orthorhombic PbCrO(BO₃) in No. 62 was studied in DFT-HSE06, where its sizes of the largest moments within atomic spheres (Cr) equals 2.42 μB.

tetragonal Ni₃Cu in No. 139 was studied in DFT-r2SCAN, where its net magnetic moment equals 0.5 μB/atom.

Within r2SCAN+rVV10, tetragonal AcPaS₄ in No. 123 is found to have an electron mass (in the ab plane) of 2.2 m_e and an electron mass (along c) of 2.5 m_e.

Within r2SCAN+rVV10, rhombohedral Rb₃K₃MgCl₈ in No. 166 is found to have a mean Bader basin volume (Rb) of 27.8 Å³, a mean Bader basin volume (K) of 21.3 Å³, a mean Bader basin volume (Mg) of 5.8 Å³ and a mean Bader basin volume (Cl) of 35.9 Å³.

Within r2SCAN+U+rVV10 shifted to the HSE06 gap, CaFe2Br8 in C2/m is found to have a refractive index at long wavelengths of 1.92, an electronic permittivity of 3.69, a refractive index at 589 nm of 2.04, a birefringence at long wavelengths of 0.123, a birefringence at 589 nm of 0.187 and a Abbe number of 7.6.

orthorhombic TiRu₇O₁₆ in No. 71 was studied in DFT-r2SCAN, where its elastic constant (C11) equals 499 GPa, its elastic constant (C12) equals 38.2 GPa, its elastic constant (C13) equals 207 GPa, its elastic constant (C22) equals 511 GPa, its elastic constant (C23) equals 205 GPa and its elastic constant (C33) equals 469 GPa.

Within r2SCAN+U, tetragonal CeCrTiO₆ in No. 102 is found to have a magnetisation of 0.22 T.

monoclinic RbCrGeSe₃ in No. 11 was studied in r2SCAN+rVV10, where its other spins edge below the valence band top equals 0.14 eV and its other spins edge above the conduction band bottom equals 0.49 eV.